DFT results

compound, symmetry, system, method, result, measured
A15 Nb3Si, Pm-3n, -, PBE, lattice constant a 5.110 Å, "a = 5.12 Å (A15, metastable, made by explosive compression)"
Cs2PdI6, Fm-3m, "Ir substituting for Pd, 1 in 4", PBEsol, lattice constant a 11.19 Å; average bond length at the dopant site (6 nearest neighbors) 2.668 Å; atomic volume change ΔΩ/Ω0 0.955 %, -
TaSiC₂, P3m1, "substitutional P impurity at the C site (PC) (next to 3 Si and 1 Ta), P doping level: 6.25%", PBEsol, lattice constant a 3.231 Å; unit cell dimension c 11.06 Å; average bond length at the dopant site (4 nearest neighbors) 2.279 Å; atomic volume change ΔΩ/Ω0 2.726 %, -
Sr2NCl, R-3m, "C substituting for N, 1 in 7", PBE, lattice constant a 3.945 Å; unit cell dimension c 21.29 Å; average bond length at the dopant site (6 nearest neighbors) 2.714 Å; atomic volume change ΔΩ/Ω0 1.490 %, -
δ′-NbN, -, -, PBEsol, lattice constant a 2.958 Å; unit cell dimension c 5.503 Å; crystal density 8.517 g cm⁻³; mean nearest-neighbor separation 2.193 Å; minimum nearest-neighbour distance 2.193 Å, "a = 2.968, c = 5.535 Å (δ', anti-NiAs type, nominal formula, NbNx); NbN (B1 (NaCl), Fm-3m): density 8.43 g/cm³"
ordered K₀.₄Na₀.₆Br, I4/mmm, -, r2SCAN, lattice constant a 4.453 Å; unit cell dimension c 30.85 Å, -
Ga₃AsSb₂, P3m1, "substitutional N impurity at the As site (NAs), substituted fraction x = 1/4", PBE, lattice constant a 4.230 Å; unit cell dimension c 10.34 Å; average bond length at the dopant site (4 nearest neighbors) 2.135 Å; atomic volume change ΔΩ/Ω0 -4.519 %, -
SnSi₂, Imm2, -, PBE, lattice constant a 4.137 Å; lattice parameter b 12.41 Å; unit cell dimension c 5.871 Å; crystal density 3.854 g cm⁻³; mean nearest-neighbor separation 2.455 Å; minimum pair distance r_min (H atoms omitted) 2.368 Å, -
CdZn3O4, Pm, under -1.5% of biaxial strain in the (001) plane (on the ordered crystal's own axes), PBE, lattice constant a 5.370 Å; lattice parameter b 3.305 Å; unit cell dimension c 5.954 Å, -
ordered WVS₂.₅Te₁.₅, Cm, -, r2SCAN+D3(BJ), "lattice constant a 25.78 Å; lattice parameter b 3.315 Å; unit cell dimension c 5.738 Å; crystal density 6.918 g cm⁻³; mean nearest-neighbor separation 2.442 Å; ∠(a, c) of the conventional cell 97.69 deg", -
Ca₂RbAsSe, I-4m2, "substitutional P impurity at the Se site (PSe), substituted fraction x = 1/5", r2SCAN, lattice constant a 4.974 Å; unit cell dimension c 16.43 Å; average bond length at the dopant site (2 nearest neighbors) 2.766 Å; atomic volume change ΔΩ/Ω0 0.069 %, -
Ge3Si3P4As2, -, "Se substituting for As (next to 2 Ge and 1 Si) in a sheet, 1 in 6", PBEsol, lattice constant a 3.655 Å; lattice parameter b 20.77 Å; thickness t measured between outermost atomic centres 5.058 Å; average bond length at the dopant site (3 nearest neighbors) 2.449 Å; change in the in-plane area per atom 0.444 %, -